DFT results

* CoSi2 (Fm-3m), antisite disorder, long-range order parameter 0.50, where 1 is ordered and 0 random, begun with parallel moments: r²SCAN on PBEsol geometries (remark: the lattice partly rebuilt itself on relaxing; a cell changed shape, which a film might not allow; not fully relaxed; this functional tends to overestimate metals' moments) magnetic moment magnitude averaged over atoms 0.08 μ_B, maximum absolute atomic magnetic moment 1.88 μ_B
* Ni₃Si with an amorphous structure, melt-quench structure, spins initialised parallel: r²SCAN on PBEsol geometries (remark: one sample is partly crystalline; this functional tends to overestimate metals' moments; a learned potential made the glass) mean absolute magnetic moment per atom 0.03 μ_B, largest local magnetic moment magnitude 0.44 μ_B